Calculated properties

| Compound | Symmetry | System | Theory | Remark | Result |
|---|---|---|---|---|---|
| Al<sub>2</sub>Pt<sub>7</sub>Ca<sub>3</sub> | C2/m, no. 12 | neutral V<sub>Pt</sub> (7-fold site), 36-atom host supercell | hybrid DFT (HSE06) | - | N(E) within ~0.4 eV of E<sub>F</sub> 0.317 states/eV per atom |
| MgCu2Zn4 | I4/mmm | neutral Cu vacancy, 28-atom cell | hybrid DFT (HSE06) | - | N(E) within ~0.4 eV of E<sub>F</sub> 0.260 states/eV per atom |
| full-Heusler SnCo<sub>2</sub>Mn | - | Ga<sub>Co</sub>, with 12.5% gallium | DFT (r2SCAN) | - | N(E) within ~0.4 eV of E<sub>F</sub> 0.375 states/eV per atom; spin polarization P close to the Fermi level 7.13 %; total magnetization of the cell 22.37 Bohr magnetons; largest local magnetic moment (spin contribution) 3.603 Bohr magnetons |
| GeSiC | I4<sub>1</sub>md, no. 109 | - | PET-MAD-S 1.6 (machine-learned potential) | - | atomic volume 13.9 Å3/atom |
| Ti<sub>3</sub>Sc(001) | Pmmn, no. 59 | slab thickness = 15.7 Å | DFT (r2SCAN) | - | average nearest-neighbor distance 2.854 Å; height difference between the highest and lowest nuclei in the film 14.46 Å; minimum nearest-neighbour distance 2.767 Å |
| hexagonal FeBaO<sub>3</sub> | - | La<sub>Ba</sub> (site 2 of 2), site fraction 1/6 | DFT (LDA) | - | N(E) within ~0.4 eV of E<sub>F</sub> 0.328 states/eV per atom; spin polarization P close to the Fermi level -60.63 %; total magnetization of the cell 19.04 Bohr magnetons; largest local magnetic moment (spin contribution) 3.406 Bohr magnetons |
| NiRhCaSi<sub>2</sub> | I-4m2, no. 119 | neutral O<sub>i</sub>, 25-atom host supercell | hybrid DFT (HSE06) | - | N(E) within ~0.4 eV of E<sub>F</sub> 0.374 states/eV per atom |
| Fr<sub>2</sub>GeAs<sub>2</sub> | Ibam, no. 72 | - | DFT (r2SCAN) | - | hole conductivity effective mass (directional harmonic mean) 0.942 m₀ |
| Sn<sub>2</sub>Pb<sub>3</sub>Se<sub>5</sub> | R-3m, no. 166 | - | DFT (r2SCAN) | - | a 4.323 Å; c lattice constant 53.00 Å; mass density 7.281 g/cm^3; average nearest-neighbor distance 3.045 Å; minimum nearest-neighbour distance 3.020 Å |
| SnAg<sub>2</sub>SiTe<sub>4</sub> | Fmm2, no. 42 | neutral Ag<sub>i</sub>, pure-element reservoirs, 32-atom supercell | SCAN+rVV10 | doubtful: it includes the strain energy of another functional's geometry | formation energy 0.98 eV |
| Bi<sub>3</sub>LiO<sub>4</sub>At<sub>2</sub> | Amm2, no. 38 | - | DFT-PBEsol | - | formation energy -1.25 eV/atom |
| AgPdCaSi<sub>2</sub> | I-4m2, no. 119 | - | DFT-PBEsol | - | formation energy -0.57 eV/atom |
| InZn<sub>3</sub>Ca<sub>4</sub>(100) | I4/mmm, no. 139 | slab thickness = 5.2 Å | DFT (r2SCAN) | - | N(E) within ~0.2 eV of E<sub>F</sub> 0.522 states/eV per atom |
| TaMoN | P4/nmm | - | DFT-PBEsol | - | N(E) within ~0.4 eV of E<sub>F</sub> 0.280 states/eV per atom |
| Al<sub>2</sub>Ag<sub>2</sub>Sr(100) | I4/mmm, no. 139 | slab thickness = 4.3 Å | rev-vdW-DF2 | - | E<sub>vac</sub> − E<sub>F</sub> 3.57 eV |
| AlGa<sub>6</sub>N<sub>3</sub>P<sub>4</sub> | R3m, no. 160 | neutral V<sub>N</sub> (site 2 of 3), pure-element reservoirs, 56-atom supercell | DFT (LDA) | doubtful: it includes the strain energy of another functional's geometry | formation energy 2.83 eV |
| YTiCu6 | Pmm2 | - | DFT (LDA) | doubtful: it includes the strain energy of another functional's geometry | formation energy -0.10 eV/atom |
| MoW<sub>3</sub>S<sub>7</sub>Te | P3m1, no. 156 | Bi<sub>Te</sub>, site fraction 1/4 | r²SCAN+D3(BJ) | - | a 3.201 Å; c lattice constant 25.36 Å; avg. dopant–NN distance (3 neighbors) 2.898 Å; ΔV/V (per-atom volumes) -0.036 % |
| InAgGeO<sub>4</sub>(100) | I-4, no. 82 | slab thickness = 13.5 Å | DFT-PBEsol | - | ionization energy 7.05 eV |
| Cu<sub>4</sub>TiHf<sub>2</sub>Si<sub>4</sub> | C2/m, no. 12 | neutral Cu<sub>Si</sub> (next to 6 Cu, 2 Hf and 1 Ti), pure-element reservoirs, 33-atom supercell | PET-OMat-S (machine-learned potential) | - | formation energy 1.00 eV |
| Ni<sub>4</sub>SrP<sub>2</sub> | - | (001) film, slab thickness of about 9 Å, indexed in the ordered cell, Sr atoms nearest the surface replaced with Ca | DFT-PBEsol | - | E<sub>vac</sub> − E<sub>F</sub> 4.11 eV |
| Ca<sub>2</sub>Sr<sub>2</sub>Si<sub>3</sub>GeN<sub>4</sub> | Pm, no. 6 | - | DFT-PBEsol | - | formation energy -0.80 eV/atom |
| Co<sub>8</sub>Ta<sub>3</sub>Ti | P-4m2, no. 115 | Zr<sub>Ta</sub> (next to 12 Co and 4 Ta), site fraction 1/6 | DFT (r2SCAN) | - | a 4.776 Å; c lattice constant 6.759 Å; avg. dopant–NN distance (16 neighbors) 2.863 Å; ΔV/V (per-atom volumes) 1.034 % |
| IrHf<sub>2</sub>Si<sub>2</sub> | - | (100) film, slab thickness of about 8 Å, indexed in the ordered cell, Ir atoms nearest the surface replaced with Ni | vdW-DF2 | - | E<sub>vac</sub> − E<sub>F</sub> 4.44 eV |